At the MACE-MPA-0 (machine-learned potential) level, SrPbZrSnO6 in I-4, #82 shows a formation energy per atom of -2.49 eV atom⁻¹.